Computed values

r2SCAN+rVV10 gives initially bare ZrN(100) after replacing 4.8 N per nm² with O (surface unit cell of 0.84 nm²) a mean Bader charge before the modification (surface Zr bonded to 2 O of the added atoms) of 1.99 e, a mean Bader charge after the modification (surface Zr bonded to 2 O of the added atoms) of 1.82 e, a mean length of the intact back bonds to N before the modification (surface Zr bonded to 2 O of the added atoms) of 2.251 Å and a mean length of the intact back bonds to N after the modification (surface Zr bonded to 2 O of the added atoms) of 2.208 Å.

r2SCAN+rVV10 predicts that tetragonal SrTiO3(001) with TiO2 termination, initially bare, after uptake of 9.9 HF/nm² (surface unit cell of 1.21 nm²) (remark: a rebuilt layer, which a real surface needn't reach) has a mean Bader charge before the modification (surface Sr bonded to 1 F of the added atoms) of 1.62 e, a mean Bader charge after the modification (surface Sr bonded to 1 F of the added atoms) of 1.63 e, a mean length of the intact back bonds to O before the modification (surface Sr bonded to 1 F of the added atoms) of 2.699 Å and a mean length of the intact back bonds to O after the modification (surface Sr bonded to 1 F of the added atoms) of 2.707 Å.

r2SCAN+rVV10 predicts that a rearranged form of fluorinated monoclinic HfO2(-111), with F, after adsorbing 0.8 HF per nm² (1.31 nm² cell) (remark: a rebuilt layer, which a real surface needn't reach) has a mean Bader charge before the modification (surface F bonded to 1 H of the added atoms) of -0.67 e and a mean Bader charge after the modification (surface F bonded to 1 H of the added atoms) of -0.76 e.

r2SCAN+rVV10 predicts that Nb(110) slab, initially bare, with S surface coverage of 1.1 atoms per square nanometre (surface unit cell of 0.92 nm²) has a mean Bader charge before the modification (surface Nb bonded to 1 S of the added atoms) of -0.10 e, a mean Bader charge after the modification (surface Nb bonded to 1 S of the added atoms) of 0.22 e, a mean length of the intact back bonds to Nb before the modification (surface Nb bonded to 1 S of the added atoms) of 2.827 Å and a mean length of the intact back bonds to Nb after the modification (surface Nb bonded to 1 S of the added atoms) of 2.853 Å.

r2SCAN+rVV10 gives Ge(100)-(2×1), with one OH and one H on each dimer, and every OH on the same side of the row, after replacing 2.3 OH per nm² by F (1.28 nm² cell) a mean Bader charge before the modification (surface Ge bonded to 1 F of the added atoms) of 0.42 e, a mean Bader charge after the modification (surface Ge bonded to 1 F of the added atoms) of 0.68 e, a mean length of the intact back bonds to Ge before the modification (surface Ge bonded to 1 F of the added atoms) of 2.468 Å and a mean length of the intact back bonds to Ge after the modification (surface Ge bonded to 1 F of the added atoms) of 2.466 Å.

r2SCAN+rVV10 predicts that 4H-SiC(11-20) + 14.9 HCl/nm² (adsorbed on the bare surface) (surface unit cell of 1.07 nm²) (remark: a rebuilt layer, which a real surface needn't reach) has a mean Bader charge before the modification (surface C bonded to 1 H of the added atoms) of -2.82 e, a mean Bader charge after the modification (surface C bonded to 1 H of the added atoms) of -2.22 e, a mean length of the intact back bonds to Si before the modification (surface C bonded to 1 H of the added atoms) of 1.843 Å and a mean length of the intact back bonds to Si after the modification (surface C bonded to 1 H of the added atoms) of 1.869 Å.

r2SCAN+rVV10 gives Ru(0001) slab, initially bare, with I surface coverage of 11.9 atoms per square nanometre (surface unit cell of 0.76 nm²) (remark: a rebuilt layer, which a real surface needn't reach) a mean Bader charge before the modification (surface Ru bonded to 1 I of the added atoms) of -0.06 e, a mean Bader charge after the modification (surface Ru bonded to 1 I of the added atoms) of 0.06 e, a mean length of the intact back bonds to Ru before the modification (surface Ru bonded to 1 I of the added atoms) of 2.655 Å and a mean length of the intact back bonds to Ru after the modification (surface Ru bonded to 1 I of the added atoms) of 2.646 Å.

r2SCAN+rVV10 predicts that β-phase Si3N4(0001) with 6.0 OH and 6.0 NH per nm² and 5.3 HF per nm² adsorbed on it (surface unit cell of 1.50 nm²) (remark: a rebuilt layer, which a real surface needn't reach; the starting surface has a lower form) has a mean Bader charge before the modification (surface N bonded to 1 H of the added atoms) of -2.41 e, a mean Bader charge after the modification (surface N bonded to 1 H of the added atoms) of -2.02 e, a mean length of the intact back bonds to Si before the modification (surface N bonded to 1 H of the added atoms) of 1.726 Å and a mean length of the intact back bonds to Si after the modification (surface N bonded to 1 H of the added atoms) of 1.695 Å.

r2SCAN+rVV10 gives W(110) with 14.2 × 10¹⁴ Cl atoms/cm² adsorbed onto its 0.5 ML (2×1) phase of threefold-hollow O (surface unit cell of 1.13 nm²) (remark: a rebuilt layer, which a real surface needn't reach) a mean Bader charge before the modification (surface W bonded to 1 Cl of the added atoms) of 0.46 e, a mean Bader charge after the modification (surface W bonded to 1 Cl of the added atoms) of 0.71 e, a mean length of the intact back bonds to O, W before the modification (surface W bonded to 1 Cl of the added atoms) of 2.613 Å and a mean length of the intact back bonds to O, W after the modification (surface W bonded to 1 Cl of the added atoms) of 2.631 Å.

r2SCAN+rVV10 predicts that diamond(100)-(2×1), with one H on each dimer atom, after replacing 1.0 H per nm² by Cl (1.01 nm² cell) has a mean Bader charge before the modification (surface C bonded to 1 Cl of the added atoms) of 0.01 e, a mean Bader charge after the modification (surface C bonded to 1 Cl of the added atoms) of 0.10 e, a mean length of the intact back bonds to C before the modification (surface C bonded to 1 Cl of the added atoms) of 1.566 Å and a mean length of the intact back bonds to C after the modification (surface C bonded to 1 Cl of the added atoms) of 1.566 Å.